r2SCAN+rVV10 run on vacuum-separated ZrO2 (111) slab containing 5 cation planes and constructed from the non-centrosymmetric orthorhombic structure (space group Pca2_1), polar axis [001], H2O-covered surfaces (1 H2O/46 Å² each) (remark: not checked against measurements; it may have no barrier to the lower form; only metastable) finished: effective coordination number (ECN) in cation layer 1, counting from the positively polarised face = 5.8, effective coordination number (ECN) in cation layer 2, counting from the positively polarised face = 6.6, effective coordination number (ECN) in cation layer 3, counting from the positively polarised face = 6.5, effective coordination number (ECN) in cation layer 4, counting from the positively polarised face = 6.4, effective coordination number (ECN) in cation layer 5, counting from the positively polarised face = 5.9
r2SCAN-D4//ωB97X-D3(BJ) run on the reactant complex of the gas-phase oxygen transfer Ni(CO)3 + N2O → NiO(CO)3 + N2, singlet (remark: not checked against measurements) finished: H_rel (298 K, separated reactants as zero) = -37.0 kJ/mol
r2SCAN+rVV10 run on epitaxial Nb strained to the in-plane lattice of Ag(100) (remark: this method missed its lab check on wetting) finished: wetting energy per atom for monolayer 1 (relative to unstrained bulk metal, negative if wetting is favorable) = 1.37 eV, energy cost per atom of growing monolayer 2 from strain-free bulk metal = -0.29 eV, energy cost per atom of growing monolayer 3 from strain-free bulk metal = 0.28 eV, Δγ for the first monolayer, bulk-metal reference = 2.64 J/m^2, energy released per atom on forming the first monolayer from free gas-phase atoms (positive if exothermic) = 5.39 eV, energy change per atom on swapping the first monolayer with the substrate's outermost layer = -0.65 eV
r2SCAN+rVV10 run on w-AlN:Lu with Lu at 33.3% of cation sites, (0001) film, ε_xx = ε_yy = +3%, single SQS cell (Al32Lu16N48) (remark: not checked against measurements) finished: a = 3.411 angstrom, unit-cell parameter c = 4.932 angstrom
r2SCAN meta-GGA run on a-InGaZnO4 (low density, 5.24 g/cc), O atom (bonded to 4 In; 2.85 Å from the defect) at interstitial H (charge -1; as H on metal; nearest metals Ga at 1.6 Å, Zn at 1.7 Å, In at 3.3 Å, Ga at 3.4 Å and In at 3.4 Å) (remark: not checked against measurements; a learned potential made the glass; usually not the lowest form at this charge; without the cell's charged background, about 0.2 eV higher per unit of positive charge; with the core hole its sign may differ) finished: ΔE_B(O 1s, initial state) with respect to the pristine-film O average = 0.35 eV, initial-state oxygen 1s core-electron binding energy minus that of the same atom without the defect = 0.02 eV
LC-ωPBE-D3(BJ)/SMD//B3LYP-D4 run on HF attack in aqueous solution that breaks the Si–Si bond of Si(OH)2-Si on a (100)-type edge of a ten-atom silicon cage passivated with hydrogen, associative attack at 1 molar etchant, with 3 more water molecules included explicitly (remark: this method missed its lab check) finished: G_rel of the reactant complex (RC) at 25 °C, with the infinitely separated reactants set to zero = 11.3 kJ/mol, relative Gibbs free energy of TS1 (Si-F bond forming and 2 H transfers, 25 °C, separated reactants set to zero) = 60.8 kJ/mol, free energy of intermediate 1 (adduct) at 25 °C with respect to the separated reactants = 63.4 kJ/mol, ΔG(IM2) relative to isolated reactants (bond cleaved, new group on central atom, T = 25 °C) = 67.6 kJ/mol, Gibbs free energy of TS3 (2 H transfers) relative to the separated reactants at 25 °C = 66.0 kJ/mol, relative Gibbs energy of the post-reaction complex (25 °C, separated reactants as zero) = -75.1 kJ/mol
LAK run on vacant O site in a stack of non-crystalline ZrO2 between TiN(001) contacts with 5.2×10¹⁴ more O atoms per cm², distance to the outermost electrode plane 7.3 Å, interface 2, in am-ZrO2, coordination 3 Zr, sheet density 8.6×10¹³ cm⁻² (remark: one site in one model; the defect moves or rebonds away from this site; includes another atom's leaving its site; only metastable here; includes a wider rearrangement of the stack; a lone defect's would differ; not checked against measurements) finished: defect formation energy at the electrode Fermi level, referenced to O2 molecules = 2.74 eV, energy of O uptake by the electrode from this site onto an interior N site, the N relocating towards or into the interface (negative when downhill) = 2.78 eV, O scavenging energy with this site's O substituting at an already empty N site in the electrode (negative = energy gain) = -1.88 eV, ΔE for O transfer from this site to the nearest interface (negative = exothermic) = 0.99 eV
r2SCAN meta-GGA run on α-gallium mononitride, lithium in an interstitial position (Li_i), most stable configuration of each charge state (remark: not checked against measurements) finished: relaxation volume ΔV_rel of the +1 charge state, Fermi energy at the valence band edge = 5.3 Å^3, V_rel (q = +1, E_F = CBM) = 11.0 Å^3, formation energy shift per percent of tensile biaxial (001) strain, q = +1, at E_F = E_V = -133 meV/%, first derivative of the defect formation energy with respect to tensile strain, [100] uniaxial stress, q = +1, Fermi level pinned at the top of the valence band = -45 meV/%
transition-state theory on optB88-vdW//r2SCAN+rVV10 run on amorphous Si3N4 film surface with NH2 and NH site densities of 4.3 and 4.3 nm⁻², respectively, reaction ethanedithiol → C2H5S2* + H* (by S-H scission, opening one of the surface's Si-N bonds; ethanedithiol = 1,2-ethanedithiol), 1.16 nm² supercell, gas pressure 10 Pa (remark: r2SCAN+rVV10 missed its lab check on sticking probabilities; a lower path may exist; its edge-sharing tetrahedra may be unusually reactive; one patch of a glass that a learned potential made; the slab has a lower form; with estimated vibrations) finished: log10(k/s⁻¹) from the adsorbed state at 250 °C = 5.3
r2SCAN on r2SCAN+rVV10 geometries run on bare α-Al2O3(0001), surface O atom (bonded to 3 Al, and to Ga of the adsorbate; 0.1 Å below the adsorbate-free surface's top heavy atom) beside intact adsorbed GaEt3, coverage 0.73 per nm² (remark: at best metastable, as a reacted form is lower) finished: O Bader charge (ground state) = -1.59 e, Bader atomic charge q(O) in the core-hole final state, hole charge counted = -0.94 e
RPBE run on P replacing Al at the coincidence interface of Al3Sc(111) with O-terminated α-quartz SiO2(0001), A = 0.87 nm² per solute, coincidence lattice of 3:4 surface meshes, azimuthal rotation 30°, SiO2 strained by 1.7% and 1.7% (remark: the same calculation in r2SCAN missed its lab check; an idealized interface, with no sites tried inside the SiO2; the partner has distorted; a lower structure may exist; the conductor would break within itself first; the fracture surfaces are metastable; the bare oxygen-rich face may have a lower form) finished: Δ(2γ_int) per solute atom in the Rice-Wang model, solute on the Al3Sc fracture surface (negative = embrittling) = 0.33 eV
LC-ωPBE-D3(BJ)/SMD//B3LYP-D4 run on the aqueous cleavage of the Si-Si bond of Si(OH)3-SiH3 (a cluster model of silicon) by NH3, 3 further explicit waters, etchant at 1 mol/L, associative path (remark: this method missed its lab check) finished: maximum Gibbs energy rise from the reactants or any minimum to a later transition state at 25 °C = 112.9 kJ/mol, log10 of the Eyring rate constant per bond (s⁻¹) at 25 °C and 1 M etchant = -7.0
DFT-LDA run on Ce-doped m-HfO2 (P21/c), 6.25 cat% Ce, -3% biaxial strain relative to the polar phase's (001) plane, lowest-energy orientation for this phase, one Hf30Ce2O64 SQS cell (remark: not checked against measurements) finished: energy difference from the polar Pca2_1 film, E − E_film(Pca2_1) = -20.3 meV per formula unit
PBE0-D3(BJ)//ωB97X-D3(BJ) run on gas-phase ion-pair formation e⁻ + HfF3(NMe2) → HfF2(NMe2)⁺ + F⁻ + e⁻ (remark: not checked against measurements) finished: 0 K thermochemical limit for the reaction = 10.33 eV
B2GP-PLYP-D3(BJ)//ωB97X-D3(BJ) run on gas-phase dissociative ionization e⁻ + MoO2Cl(NMe2) → MoO2Cl⁺ + NMe2 + 2 e⁻ (remark: not checked against measurements) finished: 0 K thermochemical limit for the reaction = 12.95 eV
ωB97M-V//ωB97X-D3(BJ) run on gaseous GeFI, name: fluoroiodogermylene finished: Ge 4p contribution to the orbital occupied by the extra electron at the optimized anion geometry = 86 %, I 5p contribution to the orbital occupied by the extra electron at the optimized anion geometry = 7 %, F 2p contribution to the orbital occupied by the extra electron at the optimized anion geometry = 4 %, √⟨r²⟩ of the excess-electron orbital at the anion's equilibrium structure = 2.0 angstrom